Calculated properties

O vacancy with added N near the interface of SiO2 on Si3N4, 0.2 Å into the amorphous Si3N4 from interface 1 / TASK (remark: one site in one model; shallow levels aren't counted) / preferred charge state for a Fermi level at the valence band top of amorphous Si₃N₄ 0.00 e / defect charge state with the Fermi level at the conduction band edge of amorphous Si₃N₄ -1 e